At the LDA on r2SCAN+rVV10 geometries level, an m-ZrO2 (-111) slab in vacuum (P21/c, 5 cation layers) (with 1 HF taken up on each face per 44 Å² cell) (remark: not checked against measurements; sensitive to the arrangement of H) shows a magnitude of the difference between its faces' vacuum levels of 0.00 eV. At the HSE06 on r2SCAN+rVV10 geometries level, a free-standing (110) film of 2 cation layers cut from tetragonal (P42/nmc) Hf0.5Zr0.5O2 (indexed on a 3.6 × 3.6 × 5.2 Å cell, Hf and Zr in alternate planes, with 2 H2O taken up on each face per 26 Å² cell) (remark: not checked against measurements; sensitive to the arrangement of H) shows a magnitude of the difference between its faces' vacuum levels of 0.02 eV.